clean α-Al2O3(0001) surface, etch step *OH + *OH → *O + H2O(g) (H2O forming from OH and a neighbouring OH; once the site has reacted with 2 HCl), 1.37 nm^2 surface supercell by HSE06-D3(BJ)//r2SCAN+rVV10 (remark: not checked against measurements; the initial surface may have a lower form) => activation barrier 1.51 eV, reverse barrier (from the adsorbed products) 0.04 eV, overall barrier (largest rise from any state to a later one, desorption included) 2.81 eV
monoclinic P21/c ZrO2 co-doped with Sc (12.5%) and Nb (12.5%) on the cation sublattice, zero stress, one Zr24Sc4Nb4O64 special quasirandom structure (SQS) by PBEsol (remark: not checked against measurements) => shortest edge of the pseudocubic cell 5.095 Å, middle edge of the pseudocubic cell 5.181 Å, longest edge of the pseudocubic cell 5.268 Å
clean RuAl(110) surface, surface Ru atom (bonded to 6 Al and 4 Ru, and to C and Ga of the adsorbate; 0.2 Å above the adsorbate-free surface's top heavy atom) beside reacted GaMe3 (split into CH3Ga (on Ru), CH3 (on Ru) and CH3 (on Al and Ru)), 1.00 nm⁻² coverage by PBEsol ΔSCF on r2SCAN+rVV10 geometries (remark: its lab check passed, but had no case like this; other products may be lower) => core-level Ru 3d5/2 binding-energy shift (relative to the substrate's own line) 0.30 eV
Zr3Al in Pm-3m, interstitial Al, in an open site, not as a dumbbell, lowest such form found by RPBE + dilute-defect thermodynamics with r2SCAN vibrations (remark: not checked against measurements) => log10 of the equilibrium concentration per lattice site at 400 °C (stoichiometric crystal) -23.8, log10 of the equilibrium concentration per lattice site at 400 °C (0.2 at.% excess Al) -21.9, log10 of the equilibrium concentration per lattice site at 400 °C (0.2 at.% excess Zr) -25.6
methylated amorphous SiO2 with 2.8 Si-CH3/nm² and 1.4 OH/nm² (model of SiOCH), inhibitor layer of ethanol (bound by EtOH → C2H5O* + H*, opening a bond of the surface), simulation cell cross-section 1.45 nm² by ωB97M-V//r2SCAN+rVV10 (remark: r2SCAN+rVV10 missed its lab check on layers' densities and losses; one patch of a glass that a learned potential made; sensitive to the site; the slab may have a lower form; this layer may not form) => reaction energy per added molecule (from 0 to 0.7 per nm²) -1.29 eV, reaction energy per added molecule (from 0.7 to 1.4 per nm²) -0.96 eV, reaction energy per added molecule (from 1.4 to 2.1 per nm²) -0.55 eV, reaction energy per added molecule (from 2.1 to 2.8 per nm²) -0.63 eV, reaction energy per added molecule (from 2.8 to 3.4 per nm²) -0.72 eV, reaction energy per added molecule (from 3.4 to 4.1 per nm²) -0.31 eV
Si(100)-(2×1):H with one H per dimer atom, pyridine adsorbed, simulation cell cross-section 1.18 nm² by transition-state theory on ωB97M-V//r2SCAN+rVV10 (remark: not checked against measurements) => log10 of the rate constant of molecular desorption in s⁻¹ (150 °C) 12.7
fragmentation of gaseous WOBr3⁺ to WBr3⁺ and a neutral O atom by ωB97M-V//ωB97X-D3(BJ) (remark: not checked against measurements; a ground state's spin is unsure) => dissociation energy at 0 K 7.04 eV
Ir single atom on defective free-standing 1H-WS2 monolayer with one missing W atom by RPBE on r2SCAN+rVV10 geometries (remark: the same calculation in r2SCAN+rVV10 missed its lab check) => binding energy (at its deepest site, against the free atom, positive if bound) 8.80 eV, energy relative to an adatom on the pristine sheet (at its deepest site) -6.74 eV
surface reaction Mo(NH3)(CO)5(ads) → Mo(NH3)(CO)4(ads) + CO(ads) on Mo/N-terminated β-Mo2N(001) by harmonic transition-state theory on RPBE//rev-vdW-DF2 (remark: an earlier saddle may be higher; the saddle is mainly another motion than the bond's breaking) => log10 of the forward rate constant in s⁻¹ (200 °C) 9.2, log10 of the forward rate constant in s⁻¹ (300 °C) 9.9, log10 of the forward rate constant in s⁻¹ (400 °C) 10.3, log10 of the backward rate constant in s⁻¹ (300 °C, per site at unit coverages) 1.3
bare Mo(110), surface Mo atom (bonded to H and 10 Mo, and to S of the adsorbate; 0.1 Å above the adsorbate-free surface's top heavy atom) beside the adsorbed product of the step EtSH → SEt* + H* (EtSH dissociates at a bond to H), coverage 0.89 per nm² by r2SCAN ΔSCF on r2SCAN+rVV10 geometries (remark: its lab check passed, but had no case like this; the product may have lower forms) => core-level Mo 3d5/2 binding energy (from the Fermi level, calibrated to one measured line) 227.82 eV, core-level Mo 3d5/2 binding-energy shift (relative to the substrate's own line) -0.07 eV, initial-state part of the Mo 3d5/2 shift (relative to the substrate's own line) 0.00 eV, final-state (screening) part of the Mo 3d5/2 shift (relative to the substrate's own line) -0.07 eV
gaseous Ta(N(CH3)2)Cl4 by ωB97X-D3(BJ) => dipole moment 4.71 D
Si0.5Ge0.5(100), with OH on each dimer's Si and H on its Ge, on alternate sides of the row, after replacing 0.8 OH per nm² by Cl, 1.23 nm^2 surface supercell by r2SCAN+rVV10 (remark: from a provisional projection; one random arrangement of the alloy) => mean Cl-Ge ICOHP (added Cl bonded to 1 Ge) -5.37 eV, mean Cl-Ge bond order ICOBI (added Cl bonded to 1 Ge) 0.77